Computed values

## CaRhNiSi2 in I-4m2, (100) facet, d_slab = 4.0 Å
PBEsol results
surface energy σ: 1.6 J m⁻²